Simulation summary

Crystal; Space group; Case; Theory; Remark; Result
monoclinic ZrO2; P21/c; Ca on Zr's site next to N on O's site, charge +2, spin 1/2, on the O site with 3 Zr at a mean 2.09 Å, about C1 symmetry, nucleus: Zr with 7 O at 2.04 to 2.32 Å, 3.12 Å from the atom with the most spin; PBEsol on HSE06 geometries; the isotropic part lacks core polarization; axial ⁹¹Zr hyperfine coupling b (A∥ = a + 2b) -2.71 MHz
gas-phase dissociative electron attachment e⁻ + Zr(NHtBu)(OMe)3 → Zr(OMe)3⁻ + NHtBu; -; -; r2SCAN-D4//ωB97X-D3(BJ); not checked against measurements; thermochemical threshold energy at 0 K 3.60 eV
protonolysis reaction Ta(OH)₂Br₃(g) + H₂O(g) → Ta(OH)₃Br₂(g) + HBr(g); -; -; ωB97X-D3(BJ); -; "reaction entropy at 298 K and 1 bar 8.2 J/(mol K); zero-point contribution to the reaction enthalpy -6.7 kJ/mol"
Ge; Fd-3m; C interstitial at the 30° Shockley partial dislocation, Burgers vector 1/6⟨112⟩, line along ⟨110⟩, glide plane (111), core structure: glide set, with its core atoms paired along the line, one defect per 16.1 Å of line; dielectric-dependent r2SCAN hybrid on r2SCAN geometries; "the same calculation in r2SCAN missed its lab check in Si; an electronic state is unsure"; binding energy to the dislocation (positive if they attract, Fermi level at mid-gap, charge -1 at the core and 0 in the bulk) 1.76 eV
α-cristobalite SiO2(101) with 4.9 single silanols per nm²; -; "band of the O-H stretch of weakly hydrogen-bonded OH bonded to Si (the lower in wavenumber of 2 such; one mode per cell) at the reacting site after the step O-Ru(C5H5)* + H2O + H2O → O-Ru(OH)* + CpH + H2O (earlier: RuCp2 binds at O-H and loses Cp as CpH), 1.6 nm² cell"; DFT-PBEsol; "not checked against measurements; the product may have lower forms"; infrared intensity (per cell, field normal to the surface) 0.2 km/mol
Al-to-Ru ligand transfer on Al/Ru-terminated RuAl(110) (Al(CH₃CH(CH₂)CH₃)3Cl* + RuCl₃* → Al(CH₃CH(CH₂)CH₃)2Cl* + Ru(CH₃CH(CH₂)CH₃)Cl₃*); -; -; rev-vdW-DF2; this method missed its lab check; activation barrier from the separately adsorbed reactants 0.60 eV
decomposition of surface-bound Si₂Cl₆ to surface-bound SiCl₂SiCl₃ and Cl on Si-terminated CoSi₂(111) bearing an Cl precoverage of 8.1 per nm²; -; slab area 1.12 × 10⁻¹⁴ cm² per cell; r2SCAN+rVV10//rev-vdW-DF2; "the same calculation in rev-vdW-DF2 missed its lab check on clean surfaces' barriers; the surface itself rearranges; the saddle has no imaginary mode on a rigid slab; the layer rearranges into a higher form than its reference, and a lower one may exist; the saddle is mainly another motion than the bond's breaking"; activation barrier from the adsorbed reactant 4.22 eV
Ir(111)-(2×2) with 0.25 ML of O in fcc sites; -; "N atom (in C3CoNO4; bonded to O and Co, and to Ir of the surface) of reacted Co(CO)3(NO) (split into C2CoNO3 (on Ir) and CO (on Ir and O)), adsorbed at an areal density of 0.98/nm²"; r2SCAN on r2SCAN+rVV10 geometries; other products may be lower; "Bader charge of N (ground state) 0.02 e; Bader charge of N (with the core hole, counting its charge) -0.41 e; adsorbate's gain of Bader electrons with the core hole (which overstates the charge transfer) 1.05"